| Formula | Case | Method | Remark | Smallest bonded S–F distance [Å] | d<sub>max</sub>(S–F) [Å] | Adsorbate–substrate bond distance d(S–O) [Å] | z coordinate relative to the highest non-hydrogen atom of the slab without adsorbate [Å] |
|---|---|---|---|---|---|---|---|
| hydroxylated monoclinic HfO2(-111), with 2.3 terminal OH and 2.3 bridging OH per nm² | S atom (in F3S; bonded to 3 F, and to O of the surface) of reacted SF4 (split into F3S (on O) and F (on Hf)), coverage 0.76 per nm² | r2SCAN+rVV10 | other products may be lower | 1.58 | 1.70 | 1.73 | 0.8 |